{"formula": "beta-NiAs₂", "xc": "r2SCAN+rVV10", "DOS within ~0.2 eV of EF [states/eV per atom]": 0.375}
{"formula": "CrB", "sg": "Cmcm", "case": "sheared by +4.5% between the [001] and [100] axes", "xc": "PBEsol", "DOS within ~0.2 eV of EF [states/eV per atom]": 0.662, "average vF [10⁵ m/s]": 3.409, "energy difference ΔE with respect to the unstrained lattice [meV/atom]": 15.35, "shearing stress [GPa]": 13.42}
{"formula": "Ni₂CuIn₄", "sg": "R3̄m", "case": "keeping the Ni₂AuIn₄ lattice", "xc": "PBEsol", "DOS within ~0.2 eV of EF [states/eV per atom]": 0.512, "Hill-averaged shear modulus GH [GPa]": 22.57, "modulus of elasticity (Hill average) [GPa]": 61.12, "C11 [GPa]": 93.80, "C12 [GPa]": 61.42, "C13 [GPa]": 57.03}
{"formula": "inverse perovskite Sc₃InN", "case": "+0.5% uniaxial deformation along [001]", "xc": "vdW-DF-cx", "DOS within ~0.2 eV of EF [states/eV per atom]": 0.471, "energy difference ΔE with respect to the unstrained lattice [meV/atom]": 0.301, "uniaxial stress (+ tensile, − compressive) [GPa]": 1.070}
{"formula": "AlB2-type TaB₂", "sg": "P6/mmm", "case": "-1.5% isotropic strain within the (101̄0) plane", "xc": "PBEsol", "DOS within ~0.2 eV of EF [states/eV per atom]": 0.312, "average vF [10⁵ m/s]": 9.095, "energy difference ΔE with respect to the unstrained lattice [meV/atom]": 8.759, "direction-averaged in-plane stress σip (positive for tension) [GPa]": -10.44}
{"formula": "Au", "sg": "P6/mmm", "xc": "LDA (VWN)", "DOS within ~0.2 eV of EF [states/eV per atom]": 0.272, "average vF [10⁵ m/s]": 14.34}
{"formula": "RuNiSi", "sg": "P4/nmm", "xc": "HSE06", "DOS within ~0.2 eV of EF [states/eV per atom]": 0.168, "spin polarization P close to the Fermi level [%]": -47.49, "maximum local spin moment [Bohr magnetons]": 1.344}
{"formula": "Fe₂Si", "sg": "P6̄2m", "case": "at 3 gigapascals", "xc": "WC", "DOS within ~0.2 eV of EF [states/eV per atom]": 0.776, "spin polarization P close to the Fermi level [%]": -35.99, "maximum local spin moment [Bohr magnetons]": 2.049}
{"formula": "Hf2VIn", "sg": "P4/mmm", "xc": "PBEsol+SOC", "DOS within ~0.2 eV of EF [states/eV per atom]": 1.098}
{"formula": "Fe4IrCoGe2", "sg": "P-4m2", "xc": "rVV10", "DOS within ~0.2 eV of EF [states/eV per atom]": 0.498, "spin polarization P close to the Fermi level [%]": 1.83, "maximum local spin moment [Bohr magnetons]": 2.669}
{"formula": "Mn2CoGa", "sg": "P4/mmm", "xc": "r2SCAN+SOC", "DOS within ~0.2 eV of EF [states/eV per atom]": 0.311, "maximum local spin moment [Bohr magnetons]": 3.293, "max. abs. orbital moment on a single atom [Bohr magnetons]": 0.054}
{"formula": "Ti₂Co₃Al", "sg": "P4/mmm", "xc": "TM", "DOS within ~0.2 eV of EF [states/eV per atom]": 0.474, "spin polarization P close to the Fermi level [%]": 76.13, "maximum local spin moment [Bohr magnetons]": 1.090}